{"formula": "Tb5O4I3Cl4", "sg": "R-3", "xc": "r2SCAN+rVV10", "remark": "4f moments left out", "net spin moment [μB per atom]": 0.00}
{"formula": "KCu2Hg4 intermetallic", "sg": "P4/mmm, #123", "xc": "r2SCAN+rVV10", "net spin moment [μB per atom]": 0.00}
{"formula": "BaSb2Te5", "sg": "P4/mmm", "xc": "r2SCAN meta-GGA", "net spin moment [μB per atom]": 0.00}
{"formula": "rhodium indium hydride Rh2InH2", "sg": "I4/mmm, #139", "xc": "r2SCAN meta-GGA", "net spin moment [μB per atom]": 0.00}
{"formula": "yttrium monoselenide", "sg": "P-6m2, #187", "xc": "r2SCAN meta-GGA", "net spin moment [μB per atom]": 0.43}
{"formula": "ordered Pb2TaTe0.5Se1.5", "sg": "R3m, #160", "xc": "r2SCAN+rVV10", "remark": "the magnetic order is undecided", "net spin moment [μB per atom]": 0.02}
{"formula": "LaAgPb intermetallic", "sg": "F-43m, #216", "xc": "r2SCAN meta-GGA", "net spin moment [μB per atom]": 0.00}
{"formula": "CsHS2O7", "sg": "P-1, #2", "xc": "r2SCAN meta-GGA", "net spin moment [μB per atom]": 0.00}
{"formula": "MgNi6CdN2", "sg": "Fm-3m", "xc": "r2SCAN meta-GGA", "net spin moment [μB per atom]": 0.00}
{"formula": "lithium cobalt oxide LiCo3O5", "sg": "Cm, #8", "xc": "r2SCAN+U", "net spin moment [μB per atom]": 0.00}
{"formula": "lead iodide", "sg": "P4_2/nmc, #137", "xc": "r2SCAN+rVV10", "net spin moment [μB per atom]": 0.00}
{"formula": "lithium copper aluminum phosphide LiCu2AlP2", "sg": "P-4m2, #115", "xc": "r2SCAN meta-GGA", "net spin moment [μB per atom]": 0.00}
{"formula": "TlAlO2", "sg": "Fd-3m", "xc": "r2SCAN meta-GGA", "net spin moment [μB per atom]": 0.00}
{"formula": "β-Li2SO4", "sg": "P21/c", "xc": "r2SCAN+rVV10", "net spin moment [μB per atom]": 0.00}
{"formula": "tantalum molybdenum sulfide TaMoS4", "sg": "P3m1, #156", "xc": "rev-vdW-DF2", "net spin moment [μB per atom]": 0.00}
{"formula": "Sn2SbTe2", "sg": "I4/mmm, #139", "xc": "r2SCAN meta-GGA", "net spin moment [μB per atom]": 0.00}
{"formula": "RbAlSi2O6", "sg": "Cc, #9", "xc": "r2SCAN meta-GGA", "net spin moment [μB per atom]": 0.00}
{"formula": "KLa2CuTeS3", "sg": "Cmcm, #63", "xc": "r2SCAN meta-GGA", "net spin moment [μB per atom]": 0.00}
{"formula": "NaPdAg6", "sg": "Fm-3m", "xc": "r2SCAN meta-GGA", "net spin moment [μB per atom]": 0.00}
{"formula": "cesium lutetium copper bromide Cs2LuCuBr6", "sg": "Fm-3m, #225", "xc": "r2SCAN meta-GGA", "net spin moment [μB per atom]": 0.00}
{"formula": "RbTl2Cr3O12", "sg": "C2/m", "xc": "r2SCAN meta-GGA", "net spin moment [μB per atom]": 0.00}
{"formula": "lanthanum phosphide La2P", "sg": "R-3m, #166", "xc": "r2SCAN+rVV10", "net spin moment [μB per atom]": 0.16}
{"formula": "Na2Zn(N3)4", "sg": "C2/m, #12", "xc": "r2SCAN meta-GGA", "net spin moment [μB per atom]": 0.00}
{"formula": "scandium zinc silicide ScZnSi", "sg": "P6_3/mmc, #194", "xc": "DFT (PBE)", "net spin moment [μB per atom]": 0.00}
{"formula": "YCd2 intermetallic", "sg": "P6/mmm, #191", "xc": "r2SCAN meta-GGA", "net spin moment [μB per atom]": 0.08}
{"formula": "hafnium iodide HfI", "sg": "P4/nmm, #129", "xc": "rev-vdW-DF2", "net spin moment [μB per atom]": 0.00}
{"formula": "thorium ruthenium silicide ThRu3Si2", "sg": "P6/mmm, #191", "xc": "r2SCAN meta-GGA", "net spin moment [μB per atom]": 0.00}
{"formula": "potassium trichloride", "sg": "C2/m, #12", "xc": "r2SCAN+rVV10", "net spin moment [μB per atom]": 0.00}
{"formula": "PtSeO3", "sg": "C2/m, #12", "xc": "r2SCAN+rVV10", "net spin moment [μB per atom]": 0.00}
{"formula": "1T-zirconium disulfide", "xc": "r2SCAN+rVV10", "net spin moment [μB per atom]": 0.00}
{"formula": "cesium barium fluoride CsBaF3", "sg": "Cmcm, #63", "xc": "r2SCAN meta-GGA", "net spin moment [μB per atom]": 0.00}
{"formula": "CuHgTaTe4", "sg": "I-4", "xc": "r2SCAN+rVV10", "net spin moment [μB per atom]": 0.00}